| crystal | symmetry | case | functional | remark | transition level above valence band (-1/-3) [eV] | transition level below conduction band (-1/-3) [eV] |
|---|---|---|---|---|---|---|
| HfO2 | Pca21 | Ir on Hf's site | HSE06 | spin-orbit coupling matters here, and is left out; less sure for a partly filled d or f shell; the host's gap may be too narrow | 4.17 | 1.90 |